First-principles data

Within r²SCAN, Co4Ir2MoNb (Pm) (1 + 1 superlattice) is found to have an average bond length from Mo to its 12 closest atoms of 2.628 angstrom and an average bond length from Nb to its 12 closest atoms of 2.639 angstrom.